Simulation summary

At the DFT (PBEsol) level, Ca2MgAl3 (space group No. 166) shows a line resistivity at 8 nm linewidth and 300 K (square cross-section) of 20.7 μΩ cm.